Computed values

Crystal; Case; Method; Remark; Initial-state term of ΔE_B(S 2p3/2) relative to S attached to 4 F in SF4 gas [eV]
adsorbate-free Ge(100) with buckled Ge-Ge dimers in a p(2×2) arrangement; "S atom (in F2S; bonded to 2 F, and to Ge of the surface) of reacted SF4 (split into F2S (on Ge) and 2 × F (on Ge)), 0.78 nm⁻² coverage"; r2SCAN ΔSCF on r2SCAN+rVV10 geometries; "not checked against measurements; other products may be lower"; -2.14